Calculated properties

Within HSE06+D3, GeH4 (P212121) is found to have a calculated least direct gap of 7.14 eV, a density of 1.95 g/cm³ and an energy above competing phases of 125 meV/atom.
In the lab, Tl4SiS4 (monoclinic) shows a density of 6.59 g/cm³ (calculated from lattice parameters, X-ray). Within HSEsol, Tl4SiS4 (Cc) is found to have a calculated least direct gap of 2.74 eV, a density of 6.59 g/cm³ and an energy above competing phases of -24 meV/atom.